splitting of surface-bound HI into adsorbed hydrogen and iodine atoms on Mo(110) | optB88-vdW//rev-vdW-DF2 (remark: the same calculation in rev-vdW-DF2 missed its lab check; the saddle is mainly another motion than the bond's breaking) | activation barrier from the adsorbed reactant: 0.03 eV | energy of the transition state relative to the gas-phase reactant: -0.86 eV
NiSi(111), Ni/Si-terminated: cyclo[CH(SiH)CHCHCHCH]* → cyclo[CH(Si)CHCHCHCH]* + H* | rev-vdW-DF2 (remark: this method missed its lab check; the saddle is mainly another motion than the bond's breaking) | activation barrier from the adsorbed reactant: 0.59 eV